First-principles data

A gold interstitial defect (Au_i) in hexagonal GaN (charge 0, spin 1/2, about C1 symmetry, nucleus: Ga with 4 N at 1.93 to 1.95 Å, 4.92 Å from the atom with the most spin) was studied in HSE, where its nuclear quadrupole coupling constant (NQCC) of gallium-69 equals 2.77 MHz, its asymmetry parameter η equals 0.86, its Voronoi spin population of the atom equals 0.010 electrons, its Ns↑ − Ns↓ in the atom's PAW sphere equals 0.005 electrons, its p-orbital spin population in the atom's PAW sphere equals 0.006 electrons and its d contribution to the site's PAW-sphere spin magnetisation equals 0.001 electrons.